Compound	Symmetry	Case	Functional	Remark	Mean lateral strain ε_lat [%]
PbSiGe2	No. 156	-0.75% uniaxial strain along [0001]	r2SCAN	-	0.139
Sn3C2Ge	I-4m2	+1.5% uniaxial strain along [110]	PBE	-	-0.461
CdZn4S5	R3m	+1% uniaxial strain along [0001]	PBEsol	-	-0.270
Pd3AuCu4	No. 25	-2% uniaxial strain along [001]	PBEsol	doubtful	0.714
CdInAlO4	No. 160	-1% uniaxial strain along [0001]	PBE	-	0.386
Cu2FeSnS4	I-42m	+3% uniaxial strain along [110]	PBE	-	-0.961
RuCuAl4	No. 11	+1.5% uniaxial strain along [001]	PBEsol	doubtful	-0.409
HgTe	P3221	-1.5% uniaxial strain along [1-100]	PBEsol	-	0.501
Sc2O2Te	No. 139	-1% uniaxial strain along [001]	PBE	-	0.149
Cu2InGaO4	No. 187	-0.75% uniaxial strain along [0001]	PBE	-	0.294
Ge3N4	P31c	+2.4% uniaxial strain along [0001]	PBEsol	-	-0.605
Mg3Cd2Zn3O8	No. 156	-1.5% uniaxial strain along [1-100]	PBE	-	0.505
α-sodium hydroxide	-	-3% uniaxial strain along [010]	PBE	-	0.222
Sn2Si5Ge	P3m1	+0.5% uniaxial strain along [11-20]	r2SCAN	-	-0.102
monoclinic HfO2	P21/c	-1.5% uniaxial strain along [100]	PBE	-	0.386
PdNiIn3	No. 156	-1.5% uniaxial strain along [0001]	PBEsol	-	0.447
NbMoSe2S2	No. 156	-1.5% uniaxial strain along [1-100]	PBE+D3(BJ)	-	0.289
TiRuIrAl	No. 99	-1% uniaxial strain along [110]	PBEsol	-	0.265
CoAu3AgCd3	No. 99	-1.6% uniaxial strain along [001]	PBE	-	0.778
Fe2CoNi	No. 119	+2.4% uniaxial strain along [110]	PBEsol	-	-0.738
HfZr3O8	No. 115	-2.4% uniaxial strain along [001]	PBE	-	0.246
ScGaAlInO6	No. 146	+1.5% uniaxial strain along [0001]	LDA	-	-0.360
CuGaSSe	No. 156	-1.5% uniaxial strain along [0001]	PBEsol	-	0.472
TaVN2	No. 174	+0.75% uniaxial strain along [1-100]	r2SCAN	-	-0.192